{"formula": "In3Al2B3P8", "sg": "P222", "xc": "LDA", "remark": "doubtful: it includes the strain energy of another functional's geometry", "formation energy [eV per atom]": -0.1}